Calculated properties

Task: estimate the HISS result for trigonal ZnCd$_3$S$_3$Te [#156].
Answer: computed band gap 1.0 eV

Q: What does HSE12s give for tetragonal Au$_2$LiSbS$_4$ [#82] (at the lattice parameters of LiAg$_2$SbS$_4$)?
A: The computed band gap is 1.0 eV.